{"compound": "gaseous Sn(NEtMe)2", "system": "name: bis(ethylmethylamido)tin", "method": "ωB97X-D3(BJ)", "Sn(center)–N(ligand) distance [angstrom]": 2.031, "θ_N-Sn-N [deg]": 99}
{"compound": "second transition state in the aqueous cleavage of the Sn-N bond of Sn(OH)3-NHSn(OH)3 (a cluster model of the oxidised surface of a nitride of Sn) by H2O2 (keeping its O-O bond)", "system": "3 further explicit waters, etchant at 1 mol/L, a path on which the metal first binds the new group; at this point: Sn-N breaks", "method": "B3LYP-D4/C-PCM", "Sn–N distance to the leaving group [angstrom]": 3.286, "magnitude of the imaginary frequency ν‡ [1/cm]": 98}
{"compound": "gaseous Sn(NEtMe)2⁻", "system": "doublet, anion of: bis(ethylmethylamido)tin", "method": "ωB97X-D3(BJ)", "Sn(center)–N(ligand) distance [angstrom]": 2.127, "θ_N-Sn-N [deg]": 91}